| formula | space group | case | theory | remark | result |
|---|---|---|---|---|---|
| alpha-Al$_2$O$_3$ | R$\bar{3}$c | carbon incorporated on the aluminum sublattice adjacent to zinc incorporated on the aluminum sublattice, charge +2, spin 1, about C1 symmetry, nucleus: O with 3 Al at 1.79 to 1.88 Å, 2.51 Å from the atom with the most spin | PBEsol on HSE06 geometries | - | ¹⁷O hyperfine coupling (A$_{xx}$ + A$_{yy}$ + A$_{zz}$)/3 -8.47 MHz; ¹⁷O anisotropic HFCC A$_{aniso}$ (A∥ = A$_{iso}$ + 2A_aniso) -8.02 MHz; eQV_zz/h at the ¹⁷O nucleus 2.67 MHz; N↑ − N↓ in the atom's Voronoi cell 0.146 electrons |
| bixbyite Y$_2$O$_3$ | - | calcium incorporated on the yttrium sublattice adjacent to nitrogen incorporated on the oxygen sublattice, charge +1, spin 1/2, on the Y site with 6 O at a mean 2.28 Å, about C1 symmetry, nucleus: O with 4 Y at 2.27 to 2.33 Å, 2.89 Å from the atom with the most spin | r2SCAN on HSE06 geometries | in a test radical the isotropic part was over 25% off the all-electron value | ¹⁷O hyperfine coupling (A$_{xx}$ + A$_{yy}$ + A$_{zz}$)/3 -4.95 MHz; ¹⁷O anisotropic HFCC A$_{aniso}$ (A∥ = A$_{iso}$ + 2A_aniso) -3.62 MHz |
| anatase TiO$_2$ | - | yttrium incorporated on the titanium sublattice adjacent to the hydrogen interstitial, charge +1, spin 1/2, about Cs symmetry, nucleus: O with 2 Ti at 2.13 Å and 1 Y at 2.34 Å, with the most spin | r2SCAN on HSE06 geometries | a lower, rearranged state exists; in a test radical the isotropic part was over 25% off the all-electron value | ¹⁷O hyperfine coupling (A$_{xx}$ + A$_{yy}$ + A$_{zz}$)/3 -98.3 MHz; ¹⁷O anisotropic HFCC A$_{aniso}$ (A∥ = A$_{iso}$ + 2A_aniso) -124 MHz |
| monoclinic HfO2 | P21/c | Ba on Hf's site next to Ta on Hf's site, charge -2, spin 1/2, about C1 symmetry, nucleus: O with 3 Hf at 2.02 to 2.40 Å, 1 O at 2.32 Å and 1 Ta at 2.35 Å, 2.35 Å from the atom with the most spin | r2SCAN on HSE06 geometries | in a test radical the isotropic part was over 25% off the all-electron value | ¹⁷O hyperfine coupling (A$_{xx}$ + A$_{yy}$ + A$_{zz}$)/3 -3.10 MHz; ¹⁷O anisotropic HFCC A$_{aniso}$ (A∥ = A$_{iso}$ + 2A_aniso) -2.82 MHz |
| alpha-quartz GeO$_2$ | P3$_1$21 | hafnium incorporated on the germanium sublattice adjacent to nitrogen incorporated on the oxygen sublattice, charge +1, spin 1, about C1 symmetry, nucleus: O with 2 Ge at 1.74 Å, 3.04 Å from the atom with the most spin | DD-PBE0 on HSE06 geometries | - | ¹⁷O hyperfine coupling (A$_{xx}$ + A$_{yy}$ + A$_{zz}$)/3 -3.88 MHz; ¹⁷O anisotropic HFCC A$_{aniso}$ (A∥ = A$_{iso}$ + 2A_aniso) -1.05 MHz; eQV_zz/h at the ¹⁷O nucleus -7.45 MHz; N↑ − N↓ in the atom's Voronoi cell 0.011 electrons |
| zircon (ZrSiO$_4$) | - | fluorine incorporated on the oxygen sublattice adjacent to nitrogen incorporated on the oxygen sublattice, charge +1, spin 1/2, about Cs symmetry, nucleus: O with 1 Si at 1.63 Å and 2 Zr at 2.12 to 2.33 Å, 2.99 Å from the atom with the most spin, mean of 2 alike | HSE | - | ¹⁷O hyperfine coupling (A$_{xx}$ + A$_{yy}$ + A$_{zz}$)/3 -3.63 MHz; ¹⁷O anisotropic HFCC A$_{aniso}$ (A∥ = A$_{iso}$ + 2A_aniso) -2.07 MHz; eQV_zz/h at the ¹⁷O nucleus -2.90 MHz; η$_Q$ 0.79; N↑ − N↓ in the atom's Voronoi cell 0.012 electrons; site-projected net spin of s character (PAW sphere) 0.001 electrons |
| ordered Hf$_{0.5}$Zr$_{0.5}$O$_2$ | Pc | magnesium incorporated on the hafnium sublattice adjacent to an oxygen vacancy, polar orthorhombic phase, Hf and Zr in alternate (001) planes, charge -1, spin 1/2, on the O site with 2 Hf and 1 Zr at a mean 2.11 Å, about C1 symmetry, nucleus: O with 1 Hf at 2.07 Å and 2 Zr at 2.07 to 2.17 Å, 4.21 Å from the atom with the most spin | HSE | - | ¹⁷O hyperfine coupling (A$_{xx}$ + A$_{yy}$ + A$_{zz}$)/3 -13.3 MHz; ¹⁷O anisotropic HFCC A$_{aniso}$ (A∥ = A$_{iso}$ + 2A_aniso) -1.81 MHz; eQV_zz/h at the ¹⁷O nucleus -1.18 MHz; η$_Q$ 0.65; N↑ − N↓ in the atom's Voronoi cell 0.028 electrons; site-projected net spin of s character (PAW sphere) 0.002 electrons |
| hafnon (HfSiO$_4$) | - | phosphorus incorporated on the silicon sublattice adjacent to a silicon vacancy, charge 0, spin 1/2, about C1 symmetry, nucleus: O with 2 Hf at 1.94 to 1.97 Å, 2.5 Å from the atom with the most spin | r2SCAN on HSE06 geometries | in a test radical the isotropic part was over 25% off the all-electron value | ¹⁷O hyperfine coupling (A$_{xx}$ + A$_{yy}$ + A$_{zz}$)/3 -22.2 MHz; ¹⁷O anisotropic HFCC A$_{aniso}$ (A∥ = A$_{iso}$ + 2A_aniso) -6.80 MHz |
| monoclinic ZrO2 | P21/c | Cl on O's site next to Ta on Zr's site, charge -1, spin 1/2, on the O site with 3 Zr at a mean 2.09 Å, about C1 symmetry, nucleus: O with 3 Zr at 2.08 to 2.27 Å and 1 Ta at 2.16 Å, 2.16 Å from the atom with the most spin | DD-PBE0 on HSE06 geometries | this charge is never the stable one | ¹⁷O hyperfine coupling (A$_{xx}$ + A$_{yy}$ + A$_{zz}$)/3 0.33 MHz; ¹⁷O anisotropic HFCC A$_{aniso}$ (A∥ = A$_{iso}$ + 2A_aniso) -4.23 MHz; eQV_zz/h at the ¹⁷O nucleus -1.89 MHz; N↑ − N↓ in the atom's Voronoi cell 0.041 electrons |
| quartz (SiO$_2$) | P3$_2$21 | sulfur incorporated on the oxygen sublattice adjacent to the copper interstitial, charge 0, spin 1/2, about C1 symmetry, nucleus: O with 2 Si at 1.61 to 1.66 Å, 2.86 Å from the atom with the most spin | r2SCAN on HSE06 geometries | this charge is never the stable one; in a test radical the isotropic part was over 25% off the all-electron value | ¹⁷O hyperfine coupling (A$_{xx}$ + A$_{yy}$ + A$_{zz}$)/3 -69.6 MHz; ¹⁷O anisotropic HFCC A$_{aniso}$ (A∥ = A$_{iso}$ + 2A_aniso) -17.7 MHz |
| wurtzite ZnO | P6$_3$mc | vanadium incorporated on the zinc sublattice, charge +1, spin 1, about C3v symmetry, nucleus: O with 4 Zn at 1.97 to 2.01 Å, 3.15 Å from the atom with the most spin | DD-PBE0 on HSE06 geometries | - | ¹⁷O hyperfine coupling (A$_{xx}$ + A$_{yy}$ + A$_{zz}$)/3 0.01 MHz; ¹⁷O anisotropic HFCC A$_{aniso}$ (A∥ = A$_{iso}$ + 2A_aniso) -0.31 MHz; eQV_zz/h at the ¹⁷O nucleus 0.14 MHz; N↑ − N↓ in the atom's Voronoi cell 0.000 electrons |
| tetragonal SrTiO3 | I4/mcm | Ru on Ti's site, charge +1, spin 3/2, about C1 symmetry, nucleus: O with 1 Ru at 1.90 Å, 1 Ti at 2.09 Å and 2 Sr at 2.72 Å, 1.9 Å from the atom with the most spin | DD-PBE0 on HSE06 geometries | some of the distortion may be the host's own | ¹⁷O hyperfine coupling (A$_{xx}$ + A$_{yy}$ + A$_{zz}$)/3 -3.42 MHz; ¹⁷O anisotropic HFCC A$_{aniso}$ (A∥ = A$_{iso}$ + 2A_aniso) 5.36 MHz; eQV_zz/h at the ¹⁷O nucleus -4.28 MHz; N↑ − N↓ in the atom's Voronoi cell 0.183 electrons |
| A-La$_2$O$_3$ | - | silicon incorporated on the lanthanum sublattice adjacent to strontium incorporated on the lanthanum sublattice, charge +1, spin 1/2, about C1 symmetry, nucleus: O with 1 Si at 1.65 Å and 2 La at 2.62 to 2.73 Å, 2.8 Å from the atom with the most spin | HSE | a lower, rearranged state exists | ¹⁷O hyperfine coupling (A$_{xx}$ + A$_{yy}$ + A$_{zz}$)/3 -11.4 MHz; ¹⁷O anisotropic HFCC A$_{aniso}$ (A∥ = A$_{iso}$ + 2A_aniso) -9.67 MHz; eQV_zz/h at the ¹⁷O nucleus -2.92 MHz; η$_Q$ 0.59; N↑ − N↓ in the atom's Voronoi cell 0.054 electrons; site-projected net spin of s character (PAW sphere) 0.002 electrons |
| MgO | Fm-3m | Na on Mg's site, charge 0, spin 1/2, about Cs symmetry, nucleus: O with 6 Mg at 2.08 to 2.12 Å, 2.92 Å from the atom with the most spin | DD-PBE0 on HSE06 geometries | HSE06, which gave the structure, may spread the hole too far; its structure isn't quite that of the measured centre | ¹⁷O hyperfine coupling (A$_{xx}$ + A$_{yy}$ + A$_{zz}$)/3 -1.29 MHz; ¹⁷O anisotropic HFCC A$_{aniso}$ (A∥ = A$_{iso}$ + 2A_aniso) -4.26 MHz; eQV_zz/h at the ¹⁷O nucleus -0.58 MHz; N↑ − N↓ in the atom's Voronoi cell 0.023 electrons |
| β-Ga$_2$O$_3$ | C2/m | fluorine incorporated on the oxygen sublattice adjacent to lithium incorporated on the gallium sublattice, charge +2, spin 3/2, on the Ga site with 4 O at a mean 1.84 Å and the O site with 4 Ga at a mean 2.01 Å, about Cs symmetry, nucleus: O with 1 Li at 1.88 Å and 2 Ga at 2.02 Å, with the most spin | r2SCAN on HSE06 geometries | the ground state is unsure; in a test radical the isotropic part was over 25% off the all-electron value | ¹⁷O hyperfine coupling (A$_{xx}$ + A$_{yy}$ + A$_{zz}$)/3 -33.9 MHz; ¹⁷O anisotropic HFCC A$_{aniso}$ (A∥ = A$_{iso}$ + 2A_aniso) -42.2 MHz |
| 4H-SiC | - | silicon on the carbon site adjacent to the oxygen interstitial, 4H polytype, charge +1, spin 1/2, on the quasi-cubic site of C, about C1 symmetry, nucleus: O with 3 Si at 1.63 to 1.96 Å, part of the defect, 1.63 Å from the atom with the most spin | DD-PBE0 on HSE06 geometries | this charge is never the stable one | ¹⁷O hyperfine coupling (A$_{xx}$ + A$_{yy}$ + A$_{zz}$)/3 -69.8 MHz; ¹⁷O anisotropic HFCC A$_{aniso}$ (A∥ = A$_{iso}$ + 2A_aniso) -11.7 MHz; eQV_zz/h at the ¹⁷O nucleus 5.38 MHz; N↑ − N↓ in the atom's Voronoi cell 0.079 electrons |